First-principles data

the C11b WSi2(110)/TiN(111)/C11b WSi2(110) junction with 7 atomic layers of Ti-terminated rock-salt TiN (written from the bottom layer up, lattice-matched with 3:7:3 surface cells, strains up to 1%, close-packed rows misoriented by 19° at the lower interface and 19° at the upper) was studied in r2SCAN (remark: an idealized interface), where its areal net Bader charge density of the lower WSi2 slab equals -6.3 e/nm², its total Bader net charge of the TiN divided by cross-sectional area equals 12.6 e/nm² and its net Bader charge per unit area of the upper WSi2 equals -6.3 e/nm².